At the vdW-DF2 level, Sr3Ga2O6 in I4/mmm (remark: doubtful: it includes the strain energy of another functional's geometry) shows a ΔEf of -2.7 eV atom⁻¹.
At the HSE06 hybrid DFT level, NbC in P6̄m2, no. 187 shows a calculated band gap of 0.0 eV. In experiments on NbC (phase not stated), the band gap is 0 eV (a metal, no gap).